Simulation summary

## CaYZn (I4mm)
DFT-HSE06 results
density of states within about 0.2 eV of the Fermi level: 0.741 states/eV per atom
mean Fermi velocity: 3.601 10⁵ m/s
shear modulus (Hill average): 26.82 GPa
Young's modulus (Hill average): 64.49 GPa
elastic constant C11: 70.84 GPa
elastic constant C12: 16.70 GPa

## IrNi2Ag (R-3m)
DFT-PBEsol results
density of states within about 0.2 eV of the Fermi level: 1.265 states/eV per atom
mean Fermi velocity: 2.659 10⁵ m/s
shear modulus (Hill average): 93.72 GPa
Young's modulus (Hill average): 245.9 GPa
elastic constant C11: 401.5 GPa
elastic constant C12: 159.7 GPa

## Nb3Pd (Cmmm)
DFT (LDA) results
remark: doubtful
density of states within about 0.2 eV of the Fermi level: 0.816 states/eV per atom

## Sr2Zn3Al (Cm)
DFT-HSE06 results
density of states within about 0.2 eV of the Fermi level: 0.420 states/eV per atom

## TaAu5 (C2/m), +3% biaxial strain parallel to (001), zero out-of-plane strain
DFT-PBEsol results
density of states within about 0.2 eV of the Fermi level: 0.496 states/eV per atom
energy relative to the unstrained cell: 35.08 meV/atom
mean in-plane stress, positive in tension: 9.938 GPa

## Pd4Se (P-421c), ε_biax = -2% in the (001) plane
DFT-r2SCAN results
density of states within about 0.2 eV of the Fermi level: 0.455 states/eV per atom
energy relative to the unstrained cell: 5.212 meV/atom
mean in-plane stress, positive in tension: -2.479 GPa

## HgSnSe (Cmme)
DFT-HSE06 results
density of states within about 0.2 eV of the Fermi level: 0.092 states/eV per atom

## WTa2V3C3 (P3m1)
DFT-r2SCAN results
density of states within about 0.2 eV of the Fermi level: 0.425 states/eV per atom

## TiMoS4 (R3m), -2.4% uniaxial strain along [1-100], other dimensions held
DFT (LDA) results
density of states within about 0.2 eV of the Fermi level: 0.269 states/eV per atom
energy relative to the unstrained cell: 6.520 meV/atom
uniaxial stress, positive in tension: -5.369 GPa

## In2BP2Sb (P3m1)
PBEsol+D3(BJ) results
remark: doubtful
density of states within about 0.2 eV of the Fermi level: 0.292 states/eV per atom

## Nb2Zn (I4/mcm)
DFT (LDA) results
density of states within about 0.2 eV of the Fermi level: 0.816 states/eV per atom

## NbAgCo3Ni (R3m), +1.5% biaxial strain parallel to (0001), zero out-of-plane strain
vdW-DF-cx results
density of states within about 0.2 eV of the Fermi level: 1.115 states/eV per atom
spin polarisation near the Fermi level: -48.21 %
largest spin moment on one atom: 1.063 μB